ωB97M-V//r2SCAN+rVV10 predicts that bis(1-dimethylamino-2-propoxo)nickel adsorbed on a full inhibitor layer of (dimethylamino)trimethylsilane (bound by SiMe3(NMe2) + H* → SiC3H9* + C2H7N; 0.7 per nm²) on methylated amorphous SiO2 as a model for SiOCH, with 2.8 Si–CH3 nm⁻² and 1.4 OH nm⁻² (1.45 nm² cell) (remark: not checked against measurements; one patch of a glass that a learned potential made; the slab may have a lower form) has an adsorption energy of the intact molecule, negative when bound of -1.01 eV. rev-vdW-DF2//r2SCAN+rVV10 gives H2O adsorbed on a full inhibitor layer of HCOOH (bound by HCOOH + OH* → CHO2* + H2O; 6.7 per nm²) on non-crystalline HfO2 with 6.7 surface OH groups per square nanometer (1.19 nm² cell) (remark: r2SCAN+rVV10 missed its lab check on layers' densities and losses; one patch of a glass that a learned potential made) an adsorption energy of the intact molecule, negative when bound of -0.62 eV. optB88-vdW//r2SCAN+rVV10 predicts that the reaction [C4H9S]* + TiBr4 → Br* + [C4H9S]TiBr3 at a full inhibitor layer of butanethiol (bound by BuSH → C4H9S* + ½ H2; 6.1 per nm²), less one molecule per cell, on clean Cu(111) (1.48 nm² cell) (remark: not checked against measurements; the top may be a constrained point on the way into the layer) has a transition-state energy referenced to the reactants at infinite separation of 0.43 eV. transition-state theory on r2SCAN+rVV10 predicts that MoF6 adsorbed on a full inhibitor layer of (dimethylamino)trimethylsilane (bound by SiMe3(NMe2) → SiC5H14N* + ½ H2; 2.0 per nm²), less one molecule per cell, on clean W(110) (1.48 nm² cell) (remark: not checked against measurements; with estimated vibrations) has a base-10 logarithm of the Arrhenius A factor for non-dissociative desorption in s⁻¹ at 400 °C of 16.6. optB88-vdW//r2SCAN+rVV10 predicts that MoO2Cl2 adsorbed on a full inhibitor layer of isopropanol (bound by iPrOH → C3H7O* + ½ H2; 5.0 per nm²), less one molecule per cell, on clean TiN (100) facet (1.78 nm² cell) (remark: not checked against measurements; it binds more strongly between the inhibitors) has an adsorption energy of the intact molecule, negative when bound of -1.59 eV. r2SCAN+rVV10 gives the reaction Hf(MeCp)2Me2 → Hf(MeCp)Me2* + MeCp* (Hf(MeCp)2Me2 = dimethylbis(methylcyclopentadienyl)hafnium) at a full inhibitor layer of butanethiol (bound by BuSH → C4H9S* + ½ H2; 5.7 per nm²) on bare Ru(0001) (1.57 nm² cell) (remark: not checked against measurements; a surface atom is drawn up, over an unknown barrier; the top may be a constrained point on the way into the layer) a transition-state energy referenced to the reactants at infinite separation of 7.11 eV and a transition-state destabilization by the inhibitor (positive if raised), inhibited minus uninhibited surface at their respective best sites of 10.04 eV. r2SCAN+rVV10 predicts that the reaction Ru(chd)(CO)2* + H2 → RuH(chd)(CO)2* + H* (with that H on an atom that held the fragment) on amorphous MoO3 with 4.1 OH per nm² (a model of molybdenum's native oxide), carrying the product of Ru(chd)(CO)3 → Ru(chd)(CO)2* + CO (1.46 nm² cell) (remark: one patch of a glass that a learned potential made; the precursor's own reaction is doubtful) has a H–O separation at the saddle point for the bond that forms of 1.38 Å, a Ru–H separation at the saddle point for the bond that forms of 1.78 Å, an interatomic H–H distance at the TS for a bond that breaks of 0.96 Å and a TS imaginary frequency (lower bound) of 1152 cm-1.